## orthorhombic Pd5PtLa2 (space group Pbam), neutral antisite lanthanum on the palladium sublattice (LaPd) (site 1 of 3), 32-atom simulation cell
r2SCAN results
density of electronic states g(E) within roughly 0.4 eV on either side of the Fermi level: 0.262 states/eV per atom